First-principles data

La2Ni2SnSiN2 [P4mm, No. 99], superlattice with a 1 + 1 repeat by DFT-r2SCAN => density of states within about 0.4 eV of the Fermi level 0.402 states/eV per atom
Cr2Co [Fd-3m] by DFT-PBEsol => density of states within about 0.4 eV of the Fermi level 1.101 states/eV per atom
rutile-type WO2 by DFT-PBEsol => density of states within about 0.4 eV of the Fermi level 0.302 states/eV per atom, shear modulus (Hill average) 155.8 GPa, Young's modulus (Hill average) 400.9 GPa, elastic constant C11 454.5 GPa, elastic constant C12 346.7 GPa, elastic constant C13 172.9 GPa
BaSrMgZnN [Pmmm, No. 47], superlattice with a 1 + 1 repeat by revTPSS => density of states within about 0.4 eV of the Fermi level 0.661 states/eV per atom
Y3TiO [Pm-3m] by DFT-r2SCAN => density of states within about 0.4 eV of the Fermi level 0.852 states/eV per atom, spin polarisation near the Fermi level -6.92 %
Ba2Cu2BiAs [P-3m1, No. 164], superlattice with a 2 + 2 repeat by EV93 => density of states within about 0.4 eV of the Fermi level 0.247 states/eV per atom
VGe2 [I4/mmm, No. 139] by DFT (LDA) => density of states within about 0.4 eV of the Fermi level 0.457 states/eV per atom
CoIrAl2 [P4/mmm], 1 + 1 superlattice by AM05 (remark: doubtful: the average over energy may be far from the value at the Fermi level itself, and can even change the other way) => density of states within about 0.4 eV of the Fermi level 0.348 states/eV per atom
cubic ZrN by DFT (LDA) => density of states within about 0.4 eV of the Fermi level 0.331 states/eV per atom
YCo2Ge [Cmcm, No. 63] by DFT-PBEsol => density of states within about 0.4 eV of the Fermi level 0.740 states/eV per atom, spin polarisation near the Fermi level -11.19 %, largest spin moment on one atom 0.491 μB
FeCoGaGe [P4/mmm, No. 123], superlattice with a 2 + 2 repeat by BEEF-vdW => density of states within about 0.4 eV of the Fermi level 0.620 states/eV per atom, spin polarisation near the Fermi level 8.79 %, largest spin moment on one atom 0.460 μB
ScAlSb2 [P63mc, No. 186] by DFT-PBEsol => density of states within about 0.4 eV of the Fermi level 0.313 states/eV per atom
NbMoAs2 [Imm2, No. 44], superlattice with a 1 + 1 repeat by DFT-r2SCAN => density of states within about 0.4 eV of the Fermi level 0.418 states/eV per atom, shear modulus (Hill average) 104.2 GPa, Young's modulus (Hill average) 262.8 GPa, Poisson's ratio (Hill average) 0.262, longitudinal speed of sound in a polycrystal 6.216 km/s, transverse speed of sound in a polycrystal 3.532 km/s
Co2AlSi2 [P-3m1, No. 164] by DFT (LDA) => density of states within about 0.4 eV of the Fermi level 0.329 states/eV per atom
BaAu2AlGa [Pmm2], 1 + 1 superlattice by DFT-HSE06 => density of states within about 0.4 eV of the Fermi level 0.465 states/eV per atom
ZrGe [Pnma] by vdW-DF3-opt1 => density of states within about 0.4 eV of the Fermi level 0.338 states/eV per atom
L12 CoPt3 by rVV10 => density of states within about 0.4 eV of the Fermi level 1.328 states/eV per atom, spin polarisation near the Fermi level -40.28 %, largest spin moment on one atom 2.021 μB, magnetocrystalline anisotropy (positive for an easy axis) 0.000 meV/atom, magnetocrystalline anisotropy per volume (positive for an easy axis) 0.000 MJ/m³, orbital moment of the most magnetic element 0.074 μB [measured: ordered moment 1.64 μB (L1_2 ordered, for Co, bulk, chemically ordered, polarized neutron scattering); CoPt3 (phase not stated): magnetic anisotropy constant 0.38 MJ/m³ (uniaxial perpendicular Ku, polycrystalline MBE film grown on silica at 300 C)]
MnCo3Ga4 [P4/mmm, No. 123] by DFT (LDA) => density of states within about 0.4 eV of the Fermi level 0.598 states/eV per atom, spin polarisation near the Fermi level -12.69 %, largest spin moment on one atom 1.927 μB, magnetocrystalline anisotropy (positive for an easy axis) 0.064 meV/atom, magnetocrystalline anisotropy per volume (positive for an easy axis) 0.886 MJ/m³, orbital moment of the most magnetic element 0.049 μB
TaSi2 [I4/mmm, No. 139] by WC => density of states within about 0.4 eV of the Fermi level 0.286 states/eV per atom
TiRh4ZnCdAl [P4/mmm, No. 123], superlattice with a 3 + 3 repeat by DFT-PBEsol => density of states within about 0.4 eV of the Fermi level 0.275 states/eV per atom
Cu3AsSe4 [P-43m, No. 215] by mTASK => density of states within about 0.4 eV of the Fermi level 0.383 states/eV per atom
Ti2Al3Pt3 [R-3m, No. 166], superlattice with a 1 + 1 repeat by HSEsol => density of states within about 0.4 eV of the Fermi level 0.401 states/eV per atom
ε-TiO by rSCAN => density of states within about 0.4 eV of the Fermi level 0.201 states/eV per atom
Mo2FeCoIr4 [Pmmm, No. 47], superlattice with a 1 + 1 repeat by DFT-r2SCAN => density of states within about 0.4 eV of the Fermi level 0.801 states/eV per atom